Calculated properties

* ordered WSe<sub>0.5</sub>Te<sub>1.5</sub> [No. 6], 2D sheet, 2-layer-thick film: r2SCAN-L N(E) within ~0.2 eV of E<sub>F</sub> 0.175 states/eV per atom
* TiTaMo<sub>2</sub> [No. 63]: WC N(E) within ~0.2 eV of E<sub>F</sub> 1.263 states/eV per atom